With r²SCAN, we obtain for rutile-phase GeO₂ (space group P42/mnm) with 2.08% of the Ge atoms replaced by Sb (7.5×10²⁰ cm⁻³) (periodic array of neutral dopants, at the undoped r2SCAN lattice, site symmetry mmm) (remark: not checked against measurements) an average Sb nearest-neighbor distance of 1.960 Å, a minimum nearest-neighbour distance of Sb of 1.959 Å, a longest bond distance from Sb to its first coordination shell of 1.961 Å, a distance of Sb from the ideal lattice position of 0.00 Å and a mean undoped-host bond length at the substitution site of 1.888 Å.